Calculated properties

kotulskite (PdTe) (space group No. 194), +0.75% shear strain between [1-100] and [0001]; optB88-vdW (remark: without LO-TO splitting); highest optical phonon frequency at Γ: 156 cm-1
ZnCdSSe (space group No. 160), on the lattice of MgZnSSe; PET-MAD-S 1.6 (machine-learned potential) (remark: without LO-TO splitting); highest optical phonon frequency at Γ: 323 cm-1
Y2Pd6In (space group P-3m1); HSE06 (remark: without LO-TO splitting); highest optical phonon frequency at Γ: 260 cm-1
PtFeSc4 (space group No. 123); PET-OMat-S (machine-learned potential) (remark: without LO-TO splitting); highest optical phonon frequency at Γ: 272 cm-1
Sn2LaCsO6 (space group No. 123); PBEsol (remark: without LO-TO splitting); highest optical phonon frequency at Γ: 698 cm-1
FePd2Co2 (space group No. 107); EAM (force field) (remark: without LO-TO splitting); highest optical phonon frequency at Γ: 285 cm-1
CdMgGe2P3As (space group No. 1); MACE-MPA-0 (machine-learned potential) (remark: without LO-TO splitting); highest optical phonon frequency at Γ: 341 cm-1
Au2Ni7 (space group No. 162); EAM (force field) (remark: without LO-TO splitting); highest optical phonon frequency at Γ: 257 cm-1
YRu2Cd3 (space group P6/mmm); PBEsol (remark: without LO-TO splitting); highest optical phonon frequency at Γ: 270 cm-1
Co2ScC (space group No. 180); SevenNet-0 (machine-learned potential) (remark: without LO-TO splitting); highest optical phonon frequency at Γ: 545 cm-1
Ti2PbBaO6 (space group No. 38), at 10 GPa; PBEsol (remark: without LO-TO splitting); highest optical phonon frequency at Γ: 744 cm-1
BeCu2PbSe4 (space group I-42m); PET-OMAD-S (machine-learned potential) (remark: without LO-TO splitting); highest optical phonon frequency at Γ: 509 cm-1
Ga5Co2Ru3 (space group No. 166); MACE-MPA-0 (machine-learned potential) (remark: without LO-TO splitting); highest optical phonon frequency at Γ: 223 cm-1
C2H3AuClN (space group P21/m), at 0.5 GPa; rVV10 (remark: without LO-TO splitting); highest optical phonon frequency at Γ: 3026 cm-1
PbFe4As10O22 (space group P-1), +0.5% biaxial strain in the (001) plane; r²SCAN+rVV10 (remark: not the ground state; without LO-TO splitting); highest optical phonon frequency at Γ: 804 cm-1
GaSrSiH (space group No. 156), +1.2% biaxial strain in the (10-10) plane; HSE06 (remark: without LO-TO splitting); highest optical phonon frequency at Γ: 1136 cm-1
VPSe (space group No. 71); PET-OMat-S (machine-learned potential) (remark: without LO-TO splitting); highest optical phonon frequency at Γ: 402 cm-1
Bi2ThLi2 (space group No. 164); PET-OMat-S (machine-learned potential) (remark: without LO-TO splitting); highest optical phonon frequency at Γ: 280 cm-1
Al2Cd2MgCa (space group No. 164); SevenNet-0 (machine-learned potential) (remark: without LO-TO splitting); highest optical phonon frequency at Γ: 233 cm-1
Mg3VCo4 (space group R-3m); SevenNet-0 (machine-learned potential) (remark: without LO-TO splitting); highest optical phonon frequency at Γ: 350 cm-1
C6H2B2Cl2O4 (space group No. 2), at 4 GPa; rVV10 (remark: without LO-TO splitting); highest optical phonon frequency at Γ: 3217 cm-1
TaScBa2O6 (space group No. 123), -1% uniaxial strain along [001]; PBEsol (remark: without LO-TO splitting); highest optical phonon frequency at Γ: 776 cm-1
Al2CoIr2FeSc2 (space group No. 115); MACE-MPA-0 (machine-learned potential) (remark: without LO-TO splitting); highest optical phonon frequency at Γ: 317 cm-1
Cd2SnPb3S6 (space group No. 164); MACE-MPA-0 (machine-learned potential) (remark: without LO-TO splitting); highest optical phonon frequency at Γ: 263 cm-1